DFT results

TiTe₃ (P2₁/m) was studied in Ziman's formula (on r2SCAN's electron-phonon coupling, with PBEsol's spin-orbit correction), where its rise of the phonon-limited resistivity with temperature at 300 K in r2SCAN, with any correction for spin-orbit coupling equals 0.348 % per K.
Within Ziman's formula (on r2SCAN's electron-phonon coupling, with PBEsol's spin-orbit correction), Hf₄C₃N (Pm-3m) is found to have a rise of the phonon-limited resistivity with temperature at 300 K in r2SCAN, with any correction for spin-orbit coupling of 0.479 % per K.